Simulation summary

According to r2SCAN, of the electrons alone, at long wavelengths, perovskite potassium tantalate has a linear birefringence of 0.000 and a refractive index (RI) of 2.214. When KTaO3 (Pm-3m) is measured, the refractive index is 2.24 (cubic perovskite, single crystal, paraelectric phase).

At the r2SCAN level, merwinite (tricalcium magnesium disilicate) shows a mean linear thermal expansion coefficient at room temperature within the full quasi-harmonic approximation (r2SCAN) of 10.8 ppm/°C and a fraction of the positive contribution to thermal expansion canceled by modes with negative Grüneisen parameters at room temperature (r2SCAN) of 1 %. Measurements on it find a linear thermal expansion coefficient of 13.4 10⁻⁶/K (merwinite, 273 to 1473 K).

At the r2SCAN+rVV10 level, HgPt4S5 in C2/c shows a static εr of 14.8.

At the r2SCAN level, trigonal thorium beryllium hydride (ThBe2H2) in P-3m1, #164 shows an average volume per atom of 11.6 Å³ per atom.